1. CC(CF$_{3}$)O* → CF$_{3}$CO* + C* on Ir(211): r²SCAN+rVV10//rev-vdW-DF2 (remark: not checked against measurements) ΔE$_{r}$ (each adsorbed species calculated separately) -0.30 eV
2. the reaction CCHCHCHCCHC* → CCHCHCHC* + CHC* on Ni(111): r²SCAN+rVV10//rev-vdW-DF2 (remark: not checked against measurements) ΔE$_{r}$ (each adsorbed species calculated separately) -0.10 eV
3. SiCl$_{2}$(CH$_{3}$)$_{2}$* → SiCl(CH$_{3}$)$_{2}$* + Cl* on Ru(0001): RPBE//rev-vdW-DF2 (remark: not checked against measurements) ΔE$_{r}$ (each adsorbed species calculated separately) -1.37 eV
4. amorphous SiO2 of ordinary density, built by bond switching, reaction Si-O + NH3 → Si-NH2 + H-O of one molecule with one Si-O bond, at one 1.63 Å bond picked for a low transition state, with the attacked Si bonded to 4 O, and the leaving O to 2 Si at an angle of 133° to the bond: r²SCAN on r²SCAN+rVV10 geometries (remark: the same calculation in r2SCAN+rVV10 missed its lab check on reaction energies; the glass is a bond-switching model) overall reaction energy from the free gas molecule and guest-free glass to the product (negative if downhill) 0.17 eV
5. the reaction Mo((CH3)3CN)* → Mo* + (CH3)3CN* on Mo(110) precovered with 10.7 O per nm², 1.12 nm² cell: RPBE//rev-vdW-DF2 (remark: this method puts whole depositions too far uphill; the layer rearranges into a higher form than its reference, and a lower one may exist; the layer has a lower arrangement that the search missed) ΔE$_{r}$ (each adsorbed species calculated separately) -0.51 eV
6. reaction Mo(N(CH3)2)2(NH3)* → Mo(N(CH3)2)2* + NH3* on Mo/N-terminated β-Mo2N(001): optB88-vdW//rev-vdW-DF2 (remark: this method puts whole depositions too far uphill; the program warned about an electronic state) ΔE$_{r}$ (each adsorbed species calculated separately) -0.12 eV
7. bare TiN(100) surface, reaction [C2H5O]* + MoCl5 → Cl* + [C2H5O]MoCl4 at a full inhibitor layer of ethanol (bound by EtOH → C2H5O* + ½ H2; 6.7 per nm²), less one molecule per cell,, 1.78 nm² cell: rev-vdW-DF2//r²SCAN+rVV10 (remark: not checked against measurements) reaction energy from the separated reactants to the separated products -0.22 eV
8. hydroxylated α-Al$_{2}$O$_{3}$ substrate, (0001) face, bridging OH site density 15.3 nm⁻², reaction O-H* + Hf(NEt2)4 → O-Hf(NEt2)3* + HNEt2 (first ligand exchange), 1.37 nm² cell: RPBE//r²SCAN+rVV10 (remark: not checked against measurements; other bonds change too) reaction energy from separated reactants to separated products 0.39 eV
9. hydrogenated amorphous silicon carbonitride (SiCN:H) with 39% H (modelled as Si36N22C28H54), reaction Si-C + H2O → Si-OH + H-C of one molecule with one Si-C bond, lowest found in a search over such bonds: rev-vdW-DF2 on r²SCAN+rVV10 geometries (remark: the same calculation in r2SCAN+rVV10 missed its lab check on reaction energies; the glass is a bond-switching model) overall reaction energy from the free gas molecule and guest-free glass to the product (negative if downhill) -1.97 eV
10. a-HfO$_{2}$ with a surface OH coverage of 6.7 per nm², reaction SiMe2(tBu)(NMe2) → SiMe2(tBu)* + NMe2* (with further changes of bonds; SiMe2(tBu)(NMe2) = (tert-butyl)(dimethylamino)dimethylsilane), 1.19 nm² cell: r²SCAN+rVV10 (remark: not checked against measurements; one patch of a glass that a learned potential made; other bonds change too) reaction energy to the adsorbed products, relative to the separated reactants -2.36 eV
11. the reaction CH3CCH3* → CH3CCH2* + H* on Ni/Si-terminated NiSi(111): optB88-vdW//rev-vdW-DF2 (remark: not checked against measurements) ΔE$_{r}$ (each adsorbed species calculated separately) -0.98 eV
12. CH$_{3}$CH$_{2}$O* → CH$_{3}$CHO* + H* on Rh(111): r²SCAN+rVV10//rev-vdW-DF2 (remark: not checked against measurements; the slab's lower magnetic state isn't used) ΔE$_{r}$ (each adsorbed species calculated separately) -0.23 eV
13. amorphous Si3N4 with 4.3 NH2 and 4.3 NH per nm², reaction Mo(CO)6 → Mo(CO)5* + CO at a full inhibitor layer of benzotriazole (bound by benzotriazole + NH2* → C6H4N3* + NH3; 3.4 per nm²), 1.16 nm² cell: rev-vdW-DF2//r²SCAN+rVV10 (remark: not checked against measurements; its edge-sharing tetrahedra may be unusually reactive; one patch of a glass that a learned potential made; the slab has a lower form) reaction energy to the adsorbed products, relative to the separated reactants 1.53 eV, reaction energy from the separated reactants to the separated products 1.63 eV
14. CH$_{3}$CHCH$_{3}$(ads) → CH$_{3}$CHCH$_{2}$(ads) + H(ads) on Al-terminated γ-TiAl(110): r²SCAN+rVV10//rev-vdW-DF2 (remark: not checked against measurements; the slab's lower magnetic state isn't used) ΔE$_{r}$ (each adsorbed species calculated separately) -0.02 eV
15. dissociation of adsorbed C$_{2}$H$_{5}$ into C$_{2}$H$_{4}$* and H* on Si-terminated t-MoSi$_{2}$(112) (tetragonal): r²SCAN+rVV10//rev-vdW-DF2 (remark: not checked against measurements) ΔE$_{r}$ (each adsorbed species calculated separately) 0.23 eV
16. otherwise H-covered Si(110), reaction F* + H* → HF(g) (recombinative desorption) at two bonded surface atoms (Si-F and Si-H), 1.25 nm² cell: HSE06-D3(BJ)//r²SCAN+rVV10 with a ωB97M-V cluster correction (remark: not checked against measurements) reaction energy including product desorption 3.26 eV, energy change of reaction up to the adsorbed products 2.97 eV, energy required to desorb the gaseous product 0.29 eV
17. dissociation of Al(CH3CH(CH3)O)Cl2* into AlCl2* and CH3CH(CH3)O* on Al-terminated Al3Ti(110): r²SCAN+rVV10//rev-vdW-DF2 (remark: this method puts whole depositions too far uphill) ΔE$_{r}$ (each adsorbed species calculated separately) 0.55 eV
18. amorphous InGaZnO4 with 6.9 OH per nm², reaction [C4H9S]* + HfCl4 → Cl* + [C4H9S]HfCl3 at a full inhibitor layer of butanethiol (bound by BuSH + OH* → C4H9S* + H2O; 5.2 per nm²), less one molecule per cell,, 1.16 nm² cell: optB88-vdW//r²SCAN+rVV10 (remark: not checked against measurements; one patch of a glass that a learned potential made; the slab has a lower form) reaction energy from the separated reactants to the separated products 0.79 eV
19. Ta(CH$_{3}$)$_{3}$Cl(a) → Ta(CH$_{3}$)$_{3}$(a) + Cl(a) on the Si-terminated (10-12) face of TaSi$_{2}$: rev-vdW-DF2 (remark: this method puts whole depositions too far uphill; the surface itself rearranges) ΔE$_{r}$ (each adsorbed species calculated separately) -0.64 eV
20. decomposition of chemisorbed or physisorbed SiClI$_{2}$ to surface-bound SiClI and I on Co/Si-terminated CoSi(100): RPBE//rev-vdW-DF2 (remark: not checked against measurements) ΔE$_{r}$ (each adsorbed species calculated separately) 0.03 eV
21. the reaction Sc(Cp)* → Sc* + (Cp)* on Al/Sc-terminated Al3Sc(111): optB88-vdW//rev-vdW-DF2 (remark: this method puts whole depositions too far uphill) ΔE$_{r}$ (each adsorbed species calculated separately) 1.25 eV
22. Al(CH$_{3}$)$_{2}$(ads) → Al(CH$_{3}$)(ads) + CH$_{3}$(ads) on Cu(111): r²SCAN+rVV10//rev-vdW-DF2 (remark: this method puts whole depositions too far uphill) ΔE$_{r}$ (each adsorbed species calculated separately) 0.10 eV
23. amorphous phase of Ga$_{2}$O$_{3}$, reaction Ga-O + H2O → Ga-OH + H-O of one molecule with one Ga-O bond, at one 1.89 Å bond picked for a low transition state, with the attacked Ga bonded to 5 O, and the leaving O to 3 Ga at angles of 103° and 118° to the bond: r²SCAN+rVV10 (remark: this method missed its lab check on reaction energies; a learned potential made the glass; other bonds change too; the search is unsure in glasses with a metal) overall reaction energy from the free gas molecule and guest-free glass to the product (negative if downhill) -0.70 eV
24. CH$_{2}$CH* → CH$_{2}$C* + H* on W(110): RPBE//rev-vdW-DF2 (remark: not checked against measurements) ΔE$_{r}$ (each adsorbed species calculated separately) -0.21 eV